| Compound | Symmetry | Method | Magnetic moment [μ_B/atom] |
|---|---|---|---|
| cubic antiperovskite Sr3AsN | - | r2SCAN+rVV10 | 0.00 |
| trigonal GaB2N2 | No. 164 | r2SCAN+rVV10 | 0.00 |
| K3AlF6 | R-3 | r2SCAN meta-GGA | 0.00 |
| SrPd9Sb2P3 | P4mm | r2SCAN meta-GGA | 0.00 |